First-principles data

Task: estimate the r²SCAN result for the (11-20) facet of MnMoP2 (space group P63/mmc) (8.0 Å thick layer) (remark: doubtful: the cell isn't fully relaxed).
Answer: surface formation energy 1.9 J m⁻²

Q: What does r2SCAN+rVV10 give for Cd_Zn in ordered Mg0.2Hg0.4Zn0.4Se (space group I-4m2) (1 of 10 replaced) (remark: doubtful: it includes the strain energy of another functional's geometry)?
A: The substitution energy E_sub is 0.2 eV.

Task: estimate the MACE-MPA-0+D3(BJ) (machine-learned potential) result for ordered Al0.1In0.3Ga0.6P (space group P1).
Answer: polycrystalline longitudinal sound velocity 5.670 km/s, vt (polycrystal) 3.049 km/s and Debye temperature derived from elastic moduli 362.3 K

Q: What does MGGAC give for Vac_Mo⁰ in Ti2TaMoSi4 (space group Pmm2) (32-site supercell)?
A: The average DOS within approximately ±0.4 eV of the Fermi level is 0.511 states/eV per atom.

Task: estimate the rev-vdW-DF2 result for Sb substituting for S (site 1 of 7) in Mo2V2S7Se (space group P1) (1 in 14).
Answer: average DOS within approximately ±0.4 eV of the Fermi level 0.546 states/eV per atom

Task: estimate the r²SCAN result for Ti substituting for Zr in ZrS (space group P4/nmm) (1 in 16).
Answer: lattice constant a 3.589 Å, unit-cell parameter c 5.545 Å, average distance from the dopant site to its 6 nearest neighbors 2.619 Å and change in average atomic volume -0.756 %

Task: estimate the PBEsol result for Li_Si in Nb3Si2 (space group P4/mbm) (x_Li = 12.5%).
Answer: average DOS within approximately ±0.4 eV of the Fermi level 0.497 states/eV per atom

Task: estimate the r²SCAN result for B substituting for Si (site 2 of 4) in WSi4C5 (space group P3m1) (1 in 16).
Answer: substitution energy E_sub 2.0 eV

Q: What does r²SCAN give for a (001) film of Ba4InO (about 9 Å thick (on the ordered crystal's own axes), with Sr for the outermost Ba)?
A: The calculated band-gap energy is 0.0 eV.

Task: estimate the HSE06 result for the (0001) facet of TaCo3 (space group P63/mmc) (4.1 Å thick layer).
Answer: calculated band-gap energy 0.0 eV

Task: estimate the r²SCAN result for Hf6CrSn2 (space group P-62m).
Answer: lattice constant a 7.890 Å, unit-cell parameter c 3.478 Å, density 12.04 g/cm^3, mean distance to the closest neighbouring atom 2.821 Å and avg. distance from Sn to its 9 NNs 3.029 Å

Task: estimate the HSEsol result for TaNb4Si3 (space group I4/mcm).
Answer: calculated band-gap energy 0.0 eV

Task: estimate the PBEsol result for the (100) facet of Ca3HfZr2N6 (space group C2/m) (14.1 Å thick layer).
Answer: EA 2.9 eV

Q: What does r2SCAN+rVV10 give for Fe_Zn (site 1 of 3) in ordered Hg0.4Zn0.6Se0.6Te0.4 (space group Cm) (1 of 9 replaced)?
A: The net magnetic moment of the simulation cell (spin only) is 4 Bohr magnetons and the maximum local spin moment is 3.374 Bohr magnetons.

Task: estimate the HISS result for Ga_Si in ZrCo3Si2 (space group P6/mmm) (1 of 12 replaced).
Answer: average DOS within approximately ±0.4 eV of the Fermi level 0.270 states/eV per atom

Task: estimate the r²SCAN result for Nb_Ti in MoSi2-type Ti2Pd (1 of 18 replaced).
Answer: average DOS within approximately ±0.4 eV of the Fermi level 0.718 states/eV per atom

Task: estimate the PBEsol result for the (100) facet of MgAg8Sn2 (space group C2/m) (14.6 Å thick layer).
Answer: work function Φ 4.3 eV

Q: What does HSE06 give for Si substituting for P (next to 3 Al and 1 In) in InAl2P2Sb (space group P3m1) (12.5% Si)?
A: The average DOS within approximately ±0.4 eV of the Fermi level is 0.077 states/eV per atom.

Q: What does HSE06 give for Y2CoAg (space group P4/mmm)?
A: The average DOS within approximately ±0.2 eV of the Fermi level is 0.513 states/eV per atom, the near-EF spin polarization is 11.32 % and the maximum local spin moment is 1.627 Bohr magnetons.

Task: estimate the HSE06 result for the (100) facet of Cd4MnS4Se (space group I-4) (9.2 Å thick layer).
Answer: EA 3.8 eV

Task: estimate the r2SCAN0 result for Cr_Si in cubic barium silicide (1 of 16 replaced) (remark: doubtful).
Answer: calculated energy gap between occupied and unoccupied states 0.000 eV and net magnetic moment of the simulation cell (spin only) 4 Bohr magnetons

Task: estimate the HSE06 result for a slab model of the (001) surface of ZrGe3 (thickness ~10 Å, Sc replacing the outermost Zr atoms).
Answer: calculated band-gap energy 0.0 eV

Task: estimate the optPBE-vdW result for Vac_O⁰ (2-fold site) in a sheet of WMo2O8 (33-site supercell).
Answer: average DOS within approximately ±0.4 eV of the Fermi level 0.275 states/eV per atom

Task: estimate the rev-vdW-DF2 result for Vac_Zr⁰ (next to 4 C and 2 N) in Zr3Nb5C4N4 (space group P1) (32-site supercell).
Answer: average DOS within approximately ±0.4 eV of the Fermi level 0.354 states/eV per atom

Task: estimate the r2SCAN+SOC result for the (111) facet of Zr2Ir6B (space group Fm-3m) (13.9 Å thick layer).
Answer: work function Φ 5.2 eV

Task: estimate the PBEsol result for Vac_Ag⁰ in AgSn4 (space group C2/m) (30-site supercell).
Answer: average DOS within approximately ±0.4 eV of the Fermi level 0.460 states/eV per atom

Q: What does r2SCAN+rVV10 give for SrPtGe3 (space group I4mm)?
A: The average DOS within approximately ±0.2 eV of the Fermi level is 0.318 states/eV per atom.

Q: What does PBEsol give for a neutral Sr-on-La antisite in Sr2La4Sn3O2 (space group I4/mmm) (33-atom cell, from the pure elements)?
A: The formation energy E_f is 0.5 eV.

Task: estimate the r2SCAN+D4+SOC result for Se_P (site 6 of 6) in InGa2P3 (space group Pm) (1 of 12 replaced) (remark: doubtful).
Answer: substitution energy E_sub 0.6 eV

Task: estimate the HSE06 result for BaCa2Mg2Sn2 (space group R-3m).
Answer: average DOS within approximately ±0.4 eV of the Fermi level 0.188 states/eV per atom

Q: What does rSCAN give for Vac_As⁰ in MgNi4As2 (space group P42/mnm) (28-site supercell)?
A: The average DOS within approximately ±0.4 eV of the Fermi level is 0.609 states/eV per atom.

Q: What does rVV10 give for a sheet of HfTaSnSe6 (space group Cm) (1 layer)?
A: The average DOS within approximately ±0.2 eV of the Fermi level is 0.293 states/eV per atom.